Calculated properties

| Compound | Symmetry | System | Functional | Remark | Result |
|---|---|---|---|---|---|
| (110) surface of molybdenum with a 2×1 superstructure of oxygen in threefold hollows at half-monolayer coverage | - | N atom (in C8H24N4Ta; bonded to 2 C and Ta, and to Mo of the surface) of reacted Ta(NMe2)5 (split into C8H24N4Ta (on Mo and O) and C2H6N (on Mo)), surface coverage 0.89 nm⁻² | r2SCAN ΔSCF on r2SCAN+rVV10 geometries | its lab check passed, but had no case like this; other products may be lower | N 1s binding energy (referenced to the Fermi level, calibrated to one measured line) 398.66 eV |
| wurtzite gallium mononitride | P63mc | O dopant on a N site, defects of charge +1 at 1 × 10²⁰ cm⁻³, no scattering by free electrons or holes | HSE06 (partly with r2SCAN force constants) + T-matrix and Boltzmann transport | the same calculation in r2SCAN missed its lab check on dopants that give free carriers; the defect's scattering is probably a little low | in-plane (⊥ c) lattice thermal conductivity at 300 K 198 W m-1 K-1; lattice thermal conductivity along the c axis at 300 K 187 W m-1 K-1 |
| layered hexagonal (held flat) ZnO with Ti on 2.08% of the cation sites and compensating vacancies on 2.08% of the cation sites | - | stress-free, one quasi-random Zn46TiO48 cell | r2SCAN+rVV10 | not checked against measurements | energy above the wurtzite phase 88.2 meV per formula unit |
| isolated slab of 8 cation layers cleaved from bulk α-Al2O3 (corundum, R-3c) along the (01-12) plane | - | orientation given for a 4.8 × 4.8 × 13.0 Å bulk cell, each surface carrying 1 adsorbed H2O per 24 Å² | LDA on r2SCAN+rVV10 geometries | not checked against measurements | relative energy (bulk R-3c corundum plus free H2O at 0 K taken as zero) 140.5 meV per cation |
| SiC | P63mc | C vacancy at the Si core of the basal 90° Shockley partial, 4H polytype, Burgers vector 1/3⟨1-100⟩, line along ⟨11-20⟩, glide plane (0001), core structure: glide set, with the double-period reconstruction, one defect per 12.3 Å of line | DFT-r2SCAN | this method missed its lab check in Si | defect–dislocation binding energy at midgap EF, q = 0 at the core and q = +2 in the bulk, positive for attraction 2.57 eV; dislocation binding energy of the defect with charge +2, positive if attractive 1.47 eV; dislocation binding energy of the defect with charge +1, positive if attractive 2.07 eV; dislocation binding energy of the defect with charge 0, positive if attractive 2.63 eV; dislocation binding energy of the defect with charge -1, positive if attractive 2.97 eV; dislocation binding energy of the defect with charge -2, positive if attractive 2.99 eV |
| fluorinated monoclinic HfO2(-111) surface (18.3 F/nm²) | - | C atom (bonded to H, N and C; one of 2 alike) of intact adsorbed pyridine, surface coverage 0.76 nm⁻² | r2SCAN ΔSCF on r2SCAN+rVV10 geometries | not checked against measurements; the surface is metastable, as it has a lower form; a bond of the surface opens | core-level C 1s binding-energy shift (relative to C bonded to H, N and C in gaseous pyridine) 0.83 eV; initial-state part of the C 1s shift (relative to C bonded to H, N and C in gaseous pyridine) 2.02 eV; final-state (screening) part of the C 1s shift (relative to C bonded to H, N and C in gaseous pyridine) -1.19 eV |
| NH2- and H-passivated Si(100)-2×1 (one of each per dimer, NH2 lining one side of the row and H the other) | - | surface Si atom (bonded to N and 2 Si, and to O of the adsorbate; 1.8 Å below the adsorbate-free surface's top heavy atom) beside reacted MoO2Cl2 (split into Cl2MoO (on N) and O (on Si)), surface coverage 0.85 nm⁻² | r2SCAN+rVV10 | other products may be lower | d_Si-N 1.78 Å; shortest Si–Si bond length 2.32 Å; d_max(Si–Si) 2.33 Å; bond length between surface Si and adsorbate O 1.66 Å |
| rock-salt MgO | - | (001) film clamped to the lattice of NbN, space group I4/mmm, pseudocubic axes a ≤ b, single domain at 0 K and fixed strain | r2SCAN+rVV10 with PBEsol's Born charges and ε∞ | not checked against measurements; r2SCAN+rVV10 misses the rise in permittivity seen in real (Be,Mg)O films | Tr(ε_static)/3 16.0; zero-frequency dielectric constant for E ⊥ film plane 6.75; static dielectric constant along a 20.6; static permittivity in the b direction 20.6; static k value in the c direction 6.75 |
| bare monoclinic ZrO2(-111) | - | Si atom (bonded to 3 C and Cl) of intact adsorbed SiMe3Cl, coverage 0.75 per nm² | HSE06 ΔSCF on r2SCAN+rVV10 geometries | its lab check passed, but had no case like this; at best metastable, as a reacted form is lower | Si 2p3/2 BE (vs. E_vac of the adsorbate-free surface, one-point calibration to experiment) 106.85 eV |
| Mg-Ta co-doped h-BN-like AlN (4.17% Mg, 2.08% Ta of cation sites), constrained to be planar | - | unstressed, disorder represented by a single Al45Mg2TaN48 quasirandom cell | DFT-r2SCAN | not checked against measurements | energy above the wurtzite phase 194.8 meV per formula unit |
| Sc in place of Al at the 180° domain wall on (21-30) in wurtzite AlN | - | an IDB* with a kink every 2½ cells, whose step moves those kinks, charge 0, one defect per 123 Å² of wall | r2SCAN on r2SCAN+rVV10 geometries | not checked against measurements | trapping energy of the defect at the domain wall, positive if attractive 0.073 eV; absolute energy difference between the two domains 0.000 eV |
| In-Ga-Zn oxide (amorphous, 10:1:1 metal atomic ratio) | - | O atom (bonded to 2 In and 1 Ga; 3.73 Å from the defect) at interstitial H (charge -1; as a hydroxyl; nearest metals In at 2.4 Å, In at 2.5 Å, In at 2.6 Å, In at 2.9 Å and In at 3.1 Å) | LAK on r2SCAN geometries | such values missed their lab check; a learned potential made the glass; it may ionize in a larger cell; metals trap two of the electrons, and in HSE06 such forms are almost never as stable as charge +1 | ¹⁷O quadrupole coupling constant (C_Q) 4.45 MHz |
| gaseous SiFBr⁻ | - | doublet, anion of: bromofluorosilylene | ωB97X-D3(BJ) | - | harmonic wavenumber of normal mode 1 of 3 in order of increasing frequency 178 1/cm; harmonic wavenumber of normal mode 2 of 3 in order of increasing frequency 311 1/cm; harmonic wavenumber of normal mode 3 of 3 in order of increasing frequency 708 1/cm |
| second transition state in the aqueous oxidation of the Si-Si bond of SiH2(OH)-SiH2F (a cluster model of silicon) by peracetic acid | - | 3 further explicit waters, etchant at 1 mol/L, multistep oxidation; at this point: Si-O forms, Si-Si breaks and O-O breaks | B3LYP-D4/C-PCM | - | Si(central)–Si(leaving) bond length 2.438 Å; unsigned wavenumber of the imaginary mode 470 1/cm; internuclear distance of the nascent Si–O bond 2.407 Å; angle between the forming bond and the leaving-group bond 44 degrees |
| aluminium | Fm-3m | pair of oxygen interstitials, supercell of 108 sites, d(O–O) = 2.34 Å, 2 host neighbors in common, CN(O–Al) = 4 each | DFT-r2SCAN | not checked against measurements | binding energy (positive for attraction) 0.104 eV |
| SiCl3* -> SiCl2* + Cl* on δ-Ni2Si(100) with Ni termination, in the b < a < c setting | - | - | harmonic transition-state theory on RPBE//rev-vdW-DF2 | - | log10 kf(200 °C) in s⁻¹ 8.4; log10 kf(300 °C) in s⁻¹ 9.1; log10 kf(400 °C) in s⁻¹ 9.6; log10 of the reverse rate constant in s⁻¹ at 300 °C, per site at unit coverages 8.8 |
| In-Ga-Zn oxide (amorphous, 1:1:2 metal atomic ratio) | - | hydroxyl's O at an O vacancy holding two H (charge +2) | HSE06 ΔSCF on r2SCAN geometries | a learned potential made the glass; some sites include a lasting rearrangement of the glass | site-to-site variation (1σ) in the O 1s core-level shift across 5 sites 0.32 eV |
| amorphous InGaZnO4 with 6.9 OH groups/nm² | - | C atom (bonded to 3 H and Zn; one of 2 alike) of intact adsorbed ZnMe2, surface coverage 0.86 nm⁻² | r2SCAN ΔSCF on r2SCAN+rVV10 geometries | not checked against measurements; one small patch, and a learned potential made the glass; the surface is metastable, as it has a lower form | core-level C 1s binding-energy shift (relative to C bonded to 3 H and Zn in gaseous ZnMe2) -1.49 eV; initial-state part of the C 1s shift (relative to C bonded to 3 H and Zn in gaseous ZnMe2) -0.30 eV; final-state (screening) part of the C 1s shift (relative to C bonded to 3 H and Zn in gaseous ZnMe2) -1.19 eV |
| B20 cobalt monosilicide | - | (111) single crystal, transport along [10-1], fully diffuse surface scattering (p = 0) | r2SCAN + a Boltzmann size-effect model | not checked against measurements; its bulk resistivity comes from a calculation that missed its lab check; leaves out conduction by topological surface states | electrical resistivity at T = 295 K for a square cross-section interconnect line with 5 nm width 366 uOhm cm; electrical resistivity at T = 295 K for a square cross-section interconnect line with 10 nm width 230 uOhm cm; electrical resistivity at T = 295 K for a square cross-section interconnect line with 20 nm width 156 uOhm cm |
| added Al atom in a-Ru37Ta37N26 | - | inserted into the largest voids, then relaxed, average over sites | RPBE on r2SCAN geometries | the same calculation in r2SCAN missed its lab check; a learned potential made the glass; single hops understate the barrier to diffusion | lowest single-hop migration barrier 1.26 eV; saddle-point energy of the lowest-barrier hop relative to bulk Al 1.38 eV |
| the gas-phase reaction IrCp(CO)(NCMe) → IrCp(NCMe) + CO | - | NCMe: acetonitrile | a collision-limit estimate on PBE0-D3(BJ) | not checked against measurements | log10 of the upper limit to the high-pressure-limit rate constant (s⁻¹) at 200 °C -12.2; log10 of the upper limit to the high-pressure-limit rate constant (s⁻¹) at 300 °C -6.8; log10 of the upper limit to the high-pressure-limit rate constant (s⁻¹) at 400 °C -3.0 |
| the gas-phase reaction Zn(iPr-amd)(C2H5) → Zn(CH3CH(CH3)NC(CH3)NH)(C2H5) + CH3CHCH2 | - | iPr-amd: N,N'-diisopropylacetamidinate | ωB97M-V//PBE0-D3(BJ) | not checked against measurements | enthalpy change for the reaction at 298 K 74.3 kJ/mol |
| gaseous Nb(NtBu)⁺ | - | triplet, cation of: (tert-butylimido)niobium | B2GP-PLYP-D3(BJ)//ωB97X-D3(BJ) | the singlet is spin-contaminated, so the true gap is probably about twice this | electronic energy difference (singlet minus triplet) 0.14 eV |
| α-cristobalite SiO2(101) with 4.9 single silanols per nm² | - | reaction O-Si(nPr)Cl2* + H2O → O-Si(nPr)Cl(OH)* + HCl (co-reactant's ligand exchange; following O-H* + Si(nPr)Cl3 → O-Si(nPr)Cl2* + HCl; the grafted Si is bonded to one O of the surface), 1.63 nm² cell | ωB97M-V//r2SCAN+rVV10 | r2SCAN+rVV10 missed its lab check on barriers | barrier height referenced to the adsorbed state 0.63 eV; ETS − E(separated reactants) 0.08 eV; Ea,rev (from adsorbed products) 0.75 eV; overall energy barrier including desorption (largest rise from any state to a later one) 0.63 eV |
| δ-phase ZnCl2(100) | - | reaction Zn* + 2 Cl* + 2 NMe3(g) → Zn vacancy + ZnCl2(NMe3)2(g) at a top Zn atom (originally bonded to 4 Cl), surface area of 1.82 nm² per cell | ωB97M-V//r2SCAN+rVV10 | not checked against measurements | overall ΔE per removed atom 0.33 eV |
| a free-standing (-111) film of 6 cation layers cut from monoclinic (P21/c) HfO2 | - | bare, doped with 1 Si for Hf per 44 Å² cell, dopants in the second cation layer | PBEsol on r2SCAN+rVV10 geometries | not checked against measurements | reaction energy for Si doping from alpha-cristobalite, expelling monoclinic-phase HfO2 1.844 eV per Si; change in E_vac(dopant side) − E_vac(far side) due to doping -0.09 eV |
| TiN(111) with a full layer of O in place of the next N layer, with adsorbed HfF4 | - | intact molecule, surface coverage 1.08 nm^-2 | vdW-DF2 | not checked against measurements; partly dissociated, with a bond stretched by over 18%; an idealized termination; at best metastable, as a reacted form is lower in r2SCAN+rVV10; a bond of the surface opens | adsorption energy E_ads (negative = exothermic) -1.47 eV |
| planar-constrained hexagonal h-AlN with 8.33% of the cations replaced by La | - | on a wurtzite-phase (0001) template at -3% epitaxial strain, single quasirandom Al44La4N48 supercell | r2SCAN+rVV10 | - | cell volume normalized per cation site 22.49 Å3; c/a lattice parameter ratio 1.770; mean biaxial stress (tension positive) -21.6 GPa |
| gas-phase ligand exchange Si(CH3)3(N(CH3)2) + Zn(C2H5)2 → Si(CH2CH3)(CH3)3 + Zn(N(CH3)2)(C2H5) | - | - | ωB97M-V//ωB97X-D3(BJ) | not checked against measurements | activation enthalpy ΔH‡ at 298 K for the singlet pathway from isolated reactants 121.6 kJ/mol |
| hydrogenated amorphous silicon carbide (a-SiC:H, 42 at.% H, Si40C44H60 cell) | - | reaction Si-H + HF → Si-F + H2 of one molecule with one Si-H bond, one site selected as typical, initial bond length 1.48 Å, attacked Si linked to 1 H and 3 C, leaving-group H to 1 Si | PBE0-D3(BJ) on r2SCAN+rVV10 geometries | barely checked against measurements; the glass is a bond-switching model; probably about 0.2 eV too low, to judge by coupled cluster on molecules | ΔE‡ (relative to the separated gas molecule and glass) 1.63 eV; barrier height from the molecule's lowest-energy configuration adjacent to the bond 1.92 eV |
| N on Zr's site in free-standing monolayer ZrNCl (β) | - | - | r2SCAN+rVV10 + SOC | such values missed their lab check | trap level Et − Ev (+/-) 1.08 eV; trap depth Ec − Et (+/-) 1.12 eV; (+1/-1) transition level referenced to vacuum -5.87 eV |
| gaseous Cu(OMe)2⁺ | - | triplet, cation of: dimethoxocopper | r2SCAN-D4//ωB97X-D3(BJ) | the singlet is spin-contaminated, so the true gap is probably about twice this; a ground state's spin is unsure | electronic energy difference (singlet minus triplet) 0.09 eV |